Computed values

When gaseous Ga(tBu) (name: (tert-butyl)gallium) is calculated with binary-encounter-Bethe (BEB) theory on Hartree-Fock orbitals with an ωB97M-V threshold (remark: not checked against measurements), the total electron-impact ionization cross section at 8 eV is 0.275 Å², the total electron-impact ionization cross section at 10 eV is 0.936 Å², the total electron-impact ionization cross section at 12 eV is 1.51 Å², the total electron-impact ionization cross section at 15 eV is 2.94 Å², the total electron-impact ionization cross section at 20 eV is 6.07 Å² and the total electron-impact ionization cross section at 30 eV is 10.5 Å².

We ran RPBE//rev-vdW-DF2 on the reaction HCHO* → CH2* + O* on Al-terminated Al3Ti(110) and found that its barrier height from the adsorbed reactant to the transition state is 0.48 eV and its transition-state energy relative to the gas-phase reactant is -0.34 eV.